formula, system, method, remark, result
α-cristobalite SiO₂(101) slab with single (Q3) silanols at a coverage of 4.9 nm⁻², "surface O atom (bonded to Si, and to Si of the adsorbate; level with the adsorbate-free surface's top heavy atom) beside the adsorbed product of the step O-SiMe2(NMe2)* + O3 → O-SiMe2(NMeCH2-OOOH)* (earlier: SiMe2(NMe2)2 binds at O-H and loses NMe2 as HNMe2), areal coverage of 0.61 per square nanometer", r2SCAN on r2SCAN+rVV10 geometries, the product may have lower forms, ground-state QTAIM charge of O -1.63 e; Bader charge of O with the core hole (hole charge included) -0.91 e
clean (0001)-oriented α-Al₂O₃ surface, "surface O atom (bonded to 3 Al, and to Si of the adsorbate; 0.1 Å below the adsorbate-free surface's top heavy atom) beside reacted SiH2Cl2 (split into SiH2 (on O) and 2 × Cl (on Al)), areal coverage of 0.73 per square nanometer", r2SCAN on r2SCAN+rVV10 geometries, other products may be lower, ground-state QTAIM charge of O -1.69 e; Bader charge of O with the core hole (hole charge included) -0.99 e
"fluorinated monoclinic HfO2(001), with 7.6 bridging F per nm²", "O atom (bonded to Mo) of intact adsorbed MoO2Cl2, coverage 0.95 per nm²", r2SCAN on r2SCAN+rVV10 geometries, "one of several forms of this termination; the surface is metastable, as it has a lower form; partly dissociated, with a bond stretched by over 18%", "ground-state QTAIM charge of O -0.69 e; Bader charge of O with the core hole (hole charge included) -0.46 e; screening electrons gained by the adsorbate with the core hole (Bader count, which overstates charge transfer) 0.29"
monoclinic gallium(III) oxide, "Cd-for-Ga substitution, Ga site (6 × O, 1.94–2.07 Å), q = -1", r2SCAN, -, Bader charge of one O atom 3.2 Å from the defect center -1.30 e; ⟨q_Bader⟩ over 2 Ga atoms at 3.3 Å from the defect centre 1.90 e; Bader charge of one Ga atom 3.4 Å from the defect center 1.91 e
"hydroxylated monoclinic ZrO2(-111), with 4.5 bridging OH per nm²", "surface O atom (bonded to 2 H and Zr; donating an H bond to S; 1.0 Å above the adsorbate-free surface's top heavy atom) beside reacted EtSH (split into C2H5S (on Zr) and H (on O)), coverage 0.75 per nm²", r2SCAN on r2SCAN+rVV10 geometries, other products may be lower, ground-state QTAIM charge of O -1.33 e; Bader charge of O with the core hole (hole charge included) -0.89 e